DFT results

[r2SCAN+rVV10] LaNb3S6 (P6322): formation energy = -1.67 eV/atom
[r²SCAN] Pt3In2S2 (R-3m): formation energy = -0.49 eV/atom
[r²SCAN] tetragonal AgLi5Sb2 (P-4m2): formation energy = -0.62 eV/atom
[r2SCAN+rVV10] monoclinic ordered K0.5Na0.5AlSb4 (P21/m): formation energy = -0.26 eV/atom
[r2SCAN+U] Ba2CuTeO6 (C2/m): formation energy = -2.10 eV/atom
[r²SCAN] monoclinic HgO5Si2 (P21/c): formation energy = -2.33 eV/atom
[r²SCAN] tetragonal B2Co2Li (I4/mmm): formation energy = -0.11 eV/atom
[r²SCAN] tetragonal Co4FeGaMnSi (P4/mmm): formation energy = -0.36 eV/atom
[HSE06] OsO2 (P42/mnm): formation energy = -0.91 eV/atom [experiment: formation enthalpy = -294.6 kJ/mol, or -1.018 eV/atom (tetragonal, 298 K)]
[r2SCAN+rVV10] rhombohedral Ba5Cu4Pd4 (R-3m): formation energy = -0.31 eV/atom
[r²SCAN] orthorhombic Nb3Si8Tc (C222): formation energy = -0.45 eV/atom
[r2SCAN+rVV10] tetragonal Ag4Br4Cl4Na2Pb (I4/mmm): formation energy = -1.05 eV/atom
[r²SCAN] rhombohedral Al6Ga9Ge31Sr6Tl2 (R32): formation energy = -0.21 eV/atom
[r²SCAN] rhombohedral AsCo3Ni4Si13 (R3): formation energy = -0.37 eV/atom
[r²SCAN] rhombohedral N3SiTi4 (R-3m): formation energy = -1.62 eV/atom
[r²SCAN] rhombohedral C4Nb3OZr2 (R-3m): formation energy = -1.16 eV/atom
[r²SCAN] cubic Bi4O12Rb3 (Im-3m): formation energy = -0.96 eV/atom
[HSE06] orthorhombic Be5N6Si2 (P21212): formation energy = -1.21 eV/atom
[HSE06] orthorhombic C2Ca3Si2 (Cmcm): formation energy = -0.31 eV/atom
[PBEsol] orthorhombic B2NiReTa (Imm2): formation energy = -0.61 eV/atom
[r2SCAN+U] rhombohedral Mo2O11V2 (R-3m): formation energy = -2.00 eV/atom
[r2SCANh] YBO3 (R-3c): formation energy = -3.37 eV/atom
[HSE06] cubic Si3Y4 (I-43d): formation energy = -0.83 eV/atom
[r²SCAN] tetragonal BIrNa (P4/nmm): formation energy = -0.27 eV/atom
[r²SCAN] tetragonal LaLu3Pd2 (P4/mmm): formation energy = -0.60 eV/atom
[r²SCAN] tetragonal Ag2GeHgS4 (I-42m): formation energy = -0.29 eV/atom
[r²SCAN] monoclinic GePbSnTe3 (Cm): formation energy = -0.25 eV/atom
[r²SCAN] pyrope (Al2Mg3O12Si3): formation energy = -3.11 eV/atom [experiment: formation enthalpy = -6286.5 kJ/mol (pyrope, 298 K, assessed for consistency with phase equilibria)]
[r²SCAN] rhombohedral Ba4Nb4O24Pb3Ti4 (R-3m): formation energy = -2.92 eV/atom
[r2SCAN+U] TiV2O7 (C2): formation energy = -2.54 eV/atom
[PBE0] tetragonal ordered Ba0.25Sr1.75GaNbO6 (P-4): formation energy = -2.81 eV/atom
[r²SCAN] cubic ordered Rb1.5K0.5LiFeF6 (Pn-3m): formation energy = -2.97 eV/atom